Calculated properties

[r²SCAN ΔSCF on r²SCAN+rVV10 geometries] hydroxyl-covered monoclinic ZrO₂(1̄11) with a bridging OH density of 4.5 × 10¹⁴ cm⁻², surface Zr atom (bonded to 6 O, and to O of the adsorbate; 1.3 Å below the adsorbate-free surface's top heavy atom) beside intact adsorbed SiMe3(OEt), coverage 0.75 per nm² (remark: its lab check passed, but had no case like this; a bond of the surface opens; less sure for a transition metal in a compound): zirconium 3d5/2 core-electron binding energy shift (ΔCEBE) from the same level in the substrate = 0.42 eV, ΔBE_initial(Zr 3d5/2) vs. substrate peak = 0.38 eV, final-state contribution to the Zr 3d5/2 core-level shift relative to the substrate peak = 0.04 eV
[r²SCAN on r²SCAN+rVV10 geometries] amorphous Ta2O5, one Ne atom, at one cell's lowest site, centred 3.07 Å from the nearest atom of the undisturbed glass, closest contact Ne to O 3.07 Å (remark: not checked against measurements; a learned potential made the glass): solution energy E_sol (gas-phase reference, negative = bound) = -0.08 eV
[PBEsol on HSE06 geometries] GeO2 on Ge(001), Ge dangling bond (backed by three Ge) (charge 0; spin moment 1 μB; 0.8 Å into the Ge from the interface; nearest its centre are Ge at 0.0 Å, Ge at 2.4 Å and Ge at 2.5 Å) in a stack (remark: atoms' shifts narrowly missed their lab check; one small model of the interface): defect-induced initial-state Ge 2p CLS of a single atom at 3.8 Å from the centre of the defect = -0.01 eV, defect-induced initial-state Ge 2p binding-energy shift averaged over 3 atoms 4.0 Å from the defect center = 0.00 eV, defect-induced initial-state Ge 2p binding-energy shift averaged over 2 atoms 4.1 Å from the defect center = -0.01 eV, defect-induced initial-state Ge 2p binding-energy shift averaged over 2 atoms 4.2 Å from the defect center = -0.01 eV, defect-induced initial-state Ge 2p CLS of a single atom at 4.5 Å from the centre of the defect = -0.01 eV
[r²SCAN+rVV10] wurtzite Al₀.₆₇Sc₀.₃₃N(0001) thin-film capacitor with its top and bottom Mo(110) electrodes shorted together, 8 cation planes thick, ordered alloy with zigzag chains of the rarer cation, bcc Mo strained to fit the film, abrupt single-domain model, with 1/3 N added for each outermost cation at its top interface (remark: not checked against measurements; an electrode reconstructed): Δ[(φn,top + φn,bottom)/2] between polarization states (up − down) = 0.01 eV, energy of the up-polarized state relative to the down-polarized state = -0.71 J/m2, bias VTE on the top electrode for degenerate ±P states (linear approximation) = 0.32 V
[r²SCAN on HSE06 geometries] beta-Ga2O3 (space group C2/m), Br on O's site, charge +2, spin 1/2, on the O site with 3 Ga at a mean 1.91 Å, about C1 symmetry, nucleus: Ga with 6 O at 1.90 to 2.08 Å, 2.08 Å from the atom with the most spin (remark: this charge is never the stable one; the isotropic part lacks core polarization; in a test radical the isotropic part was over 25% off the all-electron value): Fermi contact term for ⁶⁹Ga = -33.0 MHz, dipolar hyperfine coupling T(⁶⁹Ga) (A∥ = A_iso + 2T) = -0.77 MHz
[r²SCAN ΔSCF on r²SCAN+rVV10 geometries] pristine GaN (101̄0) facet, C atom (in C2H6N; bonded to 3 H and N; one of 2 alike) of reacted SiH(NMe2)3 (split into C4H13N2Si (on Ga and N) and C2H6N (on Ga)), coverage 1.01 per nm² (remark: its lab check passed, but had no case like this; other products may be lower): C 1s core ionization energy (relative to the vacuum level of the surface with no adsorbate, calibrated using one experimental peak) = 290.14 eV
[r²SCAN] amorphous In-Zn oxide (In:Zn = 2:1), O atom (bonded to 2 In and 1 Zn at 1.87 to 2.13 Å), defect-free, quenched sample 3 (remark: such values missed their lab check; a learned potential made the glass): ¹⁷O quadrupolar coupling constant C_Q = 4.58 MHz, quadrupole asymmetry parameter η = 0.37
[HISS] InGaZnO₄ (space group #10), Si_Ga–Zn_Ga pair, with its cations ordered, net spin 1 μB at charge +1 and 0 μB at charge 0 (remark: the carrier changes its orbital on the way; such barriers missed their lab check, and real ones can be far lower): classical e⁻ capture barrier (CCD curve crossing, q_initial = +1) = 0.60 eV, ΔEb for e⁻ capture (Marcus), initial charge state +1 = 0.81 eV, Marcus activation energy for hole capture by the defect in charge state 0 = 0.03 eV
[collision-limit rate theory on PW6B95-D3(BJ)//ωB97X-D3(BJ)] the gas-phase ligand exchange NiHCl + BH3 → NiH2 + BH2Cl (remark: not checked against measurements; no saddle was found, and the real rate may be far lower; a ground state's spin is unsure; the pair may be trapped as a complex): log10 of an upper bound on the high-pressure-limit rate coefficient in cm³ molecule⁻¹ s⁻¹ at 100 °C = -16.1, log10 of an upper bound on the high-pressure-limit rate coefficient in cm³ molecule⁻¹ s⁻¹ at 200 °C = -14.7, log10 of an upper bound on the high-pressure-limit rate coefficient in cm³ molecule⁻¹ s⁻¹ at 300 °C = -13.7, log10 of an upper bound on the high-pressure-limit rate coefficient in cm³ molecule⁻¹ s⁻¹ at 400 °C = -13.0
[HSE] alpha-Al2O3 (space group R-3c), Ga on Al's site next to Mg on Al's site, charge +1, spin 1, about C1 symmetry, nucleus: O with 3 Al at 1.88 to 2.06 Å and 1 Mg at 2.34 Å, with the most spin: p-projected spin magnetization within the atom's PAW sphere = 0.603 electrons
[DD-r²SCAN] wurtzite ZnO (space group #186), v_Zn–Hᵢ pair, net spin 2 μB at charge +1 and 1 μB at charge 0 (remark: such values missed their lab check): emission bandwidth at 0 K for electron capture by a center of charge +1 = 0.43 eV
[HSE06-D3(BJ)//r²SCAN+rVV10] 4H-SiC(0001), with one H on each top Si atom, etch step (*C)SiH3 → *CH + SiH2(g) (SiH2 leaving; once the site has reacted with 2 H2), 0.98 nm² cell (remark: r2SCAN+rVV10 missed its lab check on desorption; may include the relief of strain in an etched pit; on the hexagonally stacked one of this polytype's two terraces): ΔE_rxn (to separated products) = 1.62 eV
[r²SCAN+rVV10] Ru(0001) covered by a quarter monolayer of hcp-hollow O in a (2×2) structure, band of the C-C stretch of CH bonded to two C and two Ru (mixed with the bend of CH bonded to two C and two Ru; C-C stretch of CH bonded to two C and Ru; one mode per cell) at the reacting site after the step RuCp2 → C10H9Ru* + H* (RuCp2 dissociates at a C-H bond of a ring), 1.0 nm² cell (remark: the product may have lower forms): avg. bond length (stretching bonds) = 1.474 Å, bond-parallel Cartesian force constant k∥ between the two bonded atoms = 18.6 eV/Å², contribution of the assigned motion to the band = 21 %
[r²SCAN+rVV10] amorphous SiO₂ surface model (OH coverage = 4.1 nm⁻²), band of the antisymmetric deformation of CH3 bonded to N (mixed with the antisymmetric deformation of CH3 bonded to C; scissor of CH2 bonded to C and N; 5 modes per cell) at the reacting site before the step O-H* + (O)2Hf(NEtMe)2* → (O)3Hf(NEtMe)* + HNEtMe (earlier: Hf(NEtMe)4 binds at O-H and loses NEtMe as HNEtMe, then the grafted group loses NEtMe as HNEtMe to another O-H), 1.5 nm² cell (remark: not checked against measurements; one small patch, and a learned potential made the glass): out-of-plane IR intensity per cell = 10 km/mol
[r²SCAN] Ga-Zn-O in the amorphous phase (Ga:Zn at. ratio 5:1), H atom (of a hydroxyl; nearest O at 1.001 and 1.61 Å; its O has Ga at 1.89 Å (which has 5 O), Ga at 1.89 Å (4 O)) at interstitial H (charge -1; as a hydroxyl; nearest metals Ga at 2.4 Å, Ga at 2.5 Å, Ga at 2.5 Å, Ga at 2.6 Å and Zn at 2.6 Å) (remark: such values missed their lab check, which had only other elements; a learned potential made the glass; metals trap two of the electrons; includes a lasting rearrangement of the glass): ²H quadrupole coupling constant C_Q = 0.185 MHz, quadrupole asymmetry parameter η = 0.17
[ωB97M-V/SMD//B3LYP-D4] intermediate in the aqueous cleavage of the Si-C bond of SiF3-C2H5 (a cluster model of a low-k film, as made or after a plasma) by acid hydrolysis with H3O⁺, 3 further explicit waters, etchant at 1 mol/L, associative path; at this point: adduct: Si-C WBO (bond to leaving group) = 0.79, intrinsic atomic orbital (IAO) charge on the Si center = 1.94 e, q_IAO(leaving C) = -0.74 e, WBI of the newly formed Si–O bond = 0.33
[r²SCAN on r²SCAN+rVV10 geometries] HfO₂(001) (monoclinic, clean surface), O atom (bonded to C and Si, and to Hf of the surface) of intact adsorbed Si(OEt)4, coverage 0.95 per nm² (remark: the surface is metastable, as it has a lower form; partly dissociated, with a bond stretched by over 18%; at best metastable, as a reacted form is lower): net Bader charge of the oxygen atom in the ground state = -1.35 e, q_Bader(O) with the core hole (hole charge included) = -0.80 e, screening electrons gained by the adsorbate with the core hole (Bader count, which overstates charge transfer) = 0.20
[PBE0-D3(BJ) on r²SCAN+rVV10 geometries] amorphous Zn2SiO4, reaction Si-O + NH3 → Si-NH2 + H-O of one molecule with one Si-O bond, at one 1.64 Å bond picked as typical, with the attacked Si bonded to 4 O, and the leaving O to 1 Si and 2 Zn at angles of 121° and 125° to the bond (remark: the same calculation in r2SCAN+rVV10 missed its lab check on reaction energies; a learned potential made the glass; other bonds change too; the search is unsure in glasses with a metal): ΔEr with respect to the isolated gas molecule and the empty glass host (exothermic if < 0) = 1.13 eV
[HSE] HfSiO4 (space group I41/amd), P on Si's site next to a vacancy of Si, charge 0, spin 1/2, about C1 symmetry, nucleus: O with 1 O at 1.31 Å, part of the defect and with the most spin: ¹⁷O principal hyperfine coupling constant (smallest in magnitude) = 56.4 MHz, principal component of A(¹⁷O) with the second-largest magnitude = 58.1 MHz, largest-magnitude principal value of the ¹⁷O hyperfine tensor = -294 MHz, core spin-polarisation contribution to A_iso(¹⁷O) = 97.5 MHz
[HSE06 ΔSCF on r²SCAN+rVV10 geometries] pristine In₀.₅Ga₀.₅As (110) facet, Cl atom (bonded to Ga of the surface) of reacted Si2Cl6 (split into Cl5Si2 (on As) and Cl (on Ga)), coverage 0.69 per nm² (remark: not checked against measurements; the alloy is an ordered stand-in; other products may be lower): Cl 2p3/2 XPS chemical shift referenced to the Cl atom bonded to Si in the free Si₂Cl₆ molecule = -3.70 eV
[r²SCAN] β-Si₃N₄, Hf_Si–Mg_Si pair, in its lowest form at each charge (remark: not checked against measurements): charge-state -1 relaxation volume, Fermi level pinned to the valence band edge = 19.8 Å^3, relaxation volume in charge state -1 with the Fermi level at the conduction band minimum = 17.5 Å^3
[LAK on r²SCAN geometries] wurtzite CdS (P63mc) with Cl on 1.39% of the S sites (2.8×10²⁰ cm⁻³), periodic array of neutral dopants, at the undoped r2SCAN+rVV10 lattice, no spin-orbit coupling (remark: not checked against measurements): Fermi level relative to the conduction band minimum = 0.617 eV
[DFT-LDA] Ca and Ti co-doped wurtzite Al₀.₆₇Sc₀.₃₃N (8.33% and 8.33% of cation sites, respectively), stress-free, one quasi-random Al24Sc16Ti4Ca4N48 cell (remark: the same calculation in r2SCAN+rVV10 missed its lab check): ε∞,⊥ = 5.97, ε∞ parallel to c = 6.37
[HSE06 on r²SCAN geometries] an extra Ir atom in amorphous ZrO2, Fermi level at mid-gap (remark: not checked against measurements; a learned potential made the glass): stable charge state q = 3 e
[HSE] BN (space group F-43m), In migration by the interstitial mechanism, path: the lowest for long-range travel, charge +1 (remark: not checked against measurements): diffusion barrier = 6.45 eV, migration volume ΔVm = ∂Em/∂P = 0.5 Å^3, dE_m/dε for in-plane biaxial strain, (001) plane (ε > 0 in tension, min. over orientations) = -51 meV/%, highest slope of migration energy vs. tensile biaxial strain in the (001) plane among hop orientations = 30 meV/%, lower limit over orientations of the slope of hopping barrier versus tensile strain, uniaxial loading along [110] = -192 meV/%, max. dE_m/dε over orientations (uniaxial stress ∥ [110], tensile ε > 0) = 223 meV/%
[PBEsol ΔSCF on r²SCAN geometries] zinc-blende AlAs, Si_Al–v_As pair, charge 0, atom: As with 3 Al at 2.45 to 2.47 Å and 1 Si at 2.46 Å, 2.5 Å from the defect (remark: such values missed their lab check; one k-point can split like atoms by about 0.3 eV): As 3d core-level shift (CLS) referenced to the ideal bulk crystal = 0.00 eV
[ωB97M-V/SMD//B3LYP-D4] hydrolytic cleavage of the tantalum–oxygen bond of the Ta₂O₅ model compound TaO(OH)₂-OTaO(OH)₂ facilitated by aqueous NH₃, 3 further explicit waters, etchant at 1 mol/L, hydrolysis (remark: this method missed its lab check; includes the metal's uptake of water; the metal may hold too few waters; forms with a further bridge, which can be much lower, were left out): ΔG of the reactant complex vs. separated reactants (25 °C) = -121.0 kJ mol⁻¹, ΔG of the product complex vs. separated reactants (25 °C) = -58.4 kJ mol⁻¹
[BEEF-vdW on rev-vdW-DF2 geometries] bare Ag(111) substrate, ordered monolayer of the amine C8H19N (R-NH2 → RNH2*, R = octyl), 3.97 molecules per nm², 2 per cell (remark: not checked against measurements; not every molecule is bonded to the surface): per-molecule reaction energy ΔEr (from the uncoated surface and gaseous reactant, ΔEr < 0 favorable) = -0.74 eV
[RPBE on r²SCAN geometries] CuAl₂ (space group #140), Cd impurity, rich limits set by the pure elements or spontaneous vacancies, ignoring other compounds (remark: the same calculation in r2SCAN missed its lab check; this route is in doubt): activation energy for Al-vacancy-mediated diffusion at equilibrium under Cu-rich conditions, referenced to the most stable site = 1.51 eV, activation energy for Al-vacancy-mediated diffusion at equilibrium under Al-rich conditions, referenced to the most stable site = 1.74 eV
[PBEsol + Kubo-Greenwood] Zr3Al (space group Pm-3m), randomly placed Zr atoms on Al sites, 5.8 per 100 lattice sites, or 23% of the Al sites, atoms at rest, averaged over directions: electrical resistivity in the T → 0 limit = 75.6 μΩ·cm, ratio of residual resistivity ρ0 to defect content = 13 μΩ cm per % of sites
[r²SCAN on PBEsol geometries] Co₂Si (space group #62), O atoms dispersed at random in the lattice interstices, 6.2 per 100 lattice sites, begun with parallel moments (remark: any ferromagnetism of this host is weak, and may not be real; this functional tends to overestimate metals' moments): mean absolute value of the on-site magnetic moments mi = 0.59 μ_B, highest absolute value of the atom-resolved magnetic moments mi = 1.54 μ_B
[GGA-PBEsol] Rh (space group #225), In solute atom at the (111) surface, unreconstructed, with the B step (close-packed, with a triangular microfacet), on the vicinal (332) surface with terraces 12.3 Å wide, one In per 8.0 Å of step, with In in place of a top-layer Rh atom in the terrace's middle (remark: converged only to about 0.04 eV): work function change relative to the clean surface = -0.01 eV